First-principles data

compound, symmetry, functional, mixing enthalpy with respect to F-43m CdTe and F-43m HgTe [meV atom⁻¹]
cubic Cd3HgTe4, "P-43m, No. 215", Stillinger-Weber (force field), 0.017